Calculated properties

Task: estimate the PET-OMat-S (machine-learned potential) result for ScTaCoSi2 (space group C2/m).
Answer: bulk modulus 163 GPa

Task: estimate the EAM (force field) result for Ti5W (space group P6/mmm).
Answer: bulk modulus 133 GPa

Q: What does r2SCAN give for Ca2C (space group Fm-3m)?
A: The bulk modulus is 57 GPa.

Task: estimate the SevenNet-l3i5 (machine-learned potential) result for TiAlCo2 (space group P4/mmm).
Answer: bulk modulus 192 GPa

Q: What does MACE-MPA-0 (machine-learned potential) give for Ge7C (space group P-43m)?
A: The bulk modulus is 78 GPa.

Task: estimate the PET-MAD-S 1.6 (machine-learned potential) result for Ta4Ru5Ag (space group C2/m).
Answer: bulk modulus 215 GPa

Task: estimate the PET-OMat-S (machine-learned potential) result for MnFe3Pd (space group I4mm).
Answer: bulk modulus 118 GPa

Task: estimate the r2SCAN result for NbGeO4 (space group I-4).
Answer: bulk modulus 12 GPa

Task: estimate the PBEsol result for Rh3Pt2Ni (space group C2/m).
Answer: bulk modulus 276 GPa

Task: estimate the MACE-MPA-0 (machine-learned potential) result for BaFeRhO6 (space group P312).
Answer: bulk modulus 67 GPa

Q: What does PBEsol give for Mn5C3 (space group I4/mcm) (on the lattice of Mn5B3) (remark: doubtful: a control may not isolate what it is meant to, or may not be quite as described)?
A: The bulk modulus is 115 GPa.

Task: estimate the r2SCAN+D3(BJ) result for TiPt2S3Se3 (space group P3m1) (on the lattice of HfPt2S3Se3).
Answer: bulk modulus 36 GPa

Q: What does HSE06 give for BaSrPb (space group P4/nmm) (on the lattice of BaCaPb)?
A: The bulk modulus is 31 GPa.

Q: What does PET-MAD-S 1.6 (machine-learned potential) give for TiNb3C3 (space group R3m)?
A: The bulk modulus is 205 GPa.

Q: What does r2SCAN give for FrCs2Ag3Sb2 (space group R-3m)?
A: The bulk modulus is 18 GPa.

Task: estimate the PBEsol result for Na2YBiTe4 (space group P2/m).
Answer: bulk modulus 31 GPa